First-principles data

MgB in R-3m; GGA-PBEsol; density of states within about 0.2 eV of the Fermi level: 0.231 states/eV per atom; mean Fermi velocity: 7.053 10⁵ m/s; shear modulus (Hill average): 61.78 GPa; Young's modulus (Hill average): 152.0 GPa; elastic constant C11: 282.2 GPa; elastic constant C12: 32.88 GPa
AuNi2Si in P4/mmm, lattice parameters set to Ni2AuGa values; HSE06 hybrid DFT (remark: doubtful); density of states within about 0.2 eV of the Fermi level: 0.373 states/eV per atom; largest spin moment on one atom: 0.259 μB
MoHfTa2P4 in P3m1, lattice parameters set to Ta2NbMoP4 values; HSE06 hybrid DFT; density of states within about 0.2 eV of the Fermi level: 0.194 states/eV per atom
MoCuAl in Fmmm; r²SCAN+rVV10; density of states within about 0.2 eV of the Fermi level: 0.448 states/eV per atom
ZnHf2N in P63/mmc; HSE06 hybrid DFT; density of states within about 0.2 eV of the Fermi level: 0.265 states/eV per atom
NbW2Ta in Pm; HSE06 hybrid DFT; density of states within about 0.2 eV of the Fermi level: 0.650 states/eV per atom; mean Fermi velocity: 5.939 10⁵ m/s
GaZnHfMg in Pmmm, lattice parameters set to MgTiZnGa values; SCAN+rVV10; density of states within about 0.2 eV of the Fermi level: 0.299 states/eV per atom; mean Fermi velocity: 6.753 10⁵ m/s
CoTiGe in P-62m; r²SCAN+rVV10; density of states within about 0.2 eV of the Fermi level: 0.588 states/eV per atom; spin polarisation near the Fermi level: 12.81 %; largest spin moment on one atom: 0.638 μB
LiAgCu in P3m1; HSE06 hybrid DFT; density of states within about 0.2 eV of the Fermi level: 0.242 states/eV per atom; mean Fermi velocity: 12.38 10⁵ m/s
BiZr2NaTe2 in R-3m, at 4.5 GPa; DFT-LDA; density of states within about 0.2 eV of the Fermi level: 0.425 states/eV per atom
Nb3ZrC3 in R3m, at 3 GPa; optB86b-vdW (remark: doubtful: the average over energy may be far from the value at the Fermi level itself, and can even change the other way); density of states within about 0.2 eV of the Fermi level: 0.638 states/eV per atom
Ni2YCaAs2 in P-3m1; MS1; density of states within about 0.2 eV of the Fermi level: 0.368 states/eV per atom